Simulation summary

Compound  Case  Theory  Remark  Outward atomic displacement of Si [angstrom]
amorphous SiO2 with 1.4 free OH per nm²  top Si atom (originally bonded to 4 O) carrying 4 hfac (the surface has 4 H on its O atoms), 1.45 nm² cell  r2SCAN+rVV10  a state may be metastable; another Si also takes a fifth neighbour, which the equation doesn't show; crowded by its periodic images; one patch of a glass that a learned potential made; the site is in a strained three-membered ring; the surface is metastable, as it has a lower form  3.13